Computed values

| Crystal | Symmetry | System | Theory | Lowest optical phonon frequency at Γ (imaginary shown as negative) [cm-1] |
|---|---|---|---|---|
| tetragonal Ta2CO | P4/mmm | - | MACE-MPA-0 (machine-learned potential) | 96.10 |
| orthorhombic PdY | Cmcm | +2.4% uniaxial deformation along [010], cell otherwise fixed | r2SCAN | 89.57 |
| monoclinic Au3Pt | C2/m | - | MACE-MPA-0 (machine-learned potential) | 60.28 |
| rhombohedral Mg2Ti3 | R-3m | (0001) biaxial strain, ε = -1.6% | EAM (force field) | 169.2 |
| rhombohedral ThSrBr6 | R-3 | - | SG4 | 32.35 |
| Bi2O2Se | I4/mmm | +1.5% shear strain between [001] and [110] | r2SCAN | 17.10 |
| trigonal Zn7CaO8 | P3m1 | (10-10) biaxial strain, ε∥ = +2.25%, ε⊥ = 0 | PBEsol | 87.31 |
| cubic FeAlSr6O2 | Fm-3m | - | MACE-MPA-0 (machine-learned potential) | -32.58 |
| tetragonal In2ZnLaCd | I4mm | - | HSE06 | 60.44 |
| ScZrCu6 | P4/mmm | - | PET-OMat-S (machine-learned potential) | 29.31 |
| tetragonal PbBeSb2 | I-42d | (100) biaxial strain, ε∥ = +2%, ε⊥ = 0 | r2SCAN | 46.82 |
| Ag2Au | I4/mmm | on the lattice of Pd2Au | EAM (force field) | 106.3 |
| orthorhombic ordered In0.5Al0.5BP2 | Pmm2 | at 10 gigapascals | PET-OMat-S (machine-learned potential) | 68.72 |
| rhombohedral ordered In0.8Ga0.2As0.8Sb0.2 | R3m | - | PBEsol | 29.72 |
| chalcopyrite InAgTe2 | - | uniaxial [110] strain of +1.5% | PBEsol | 30.56 |
| hexagonal Hf2SiB6 | P6/mmm | - | PBEsol | -190.9 |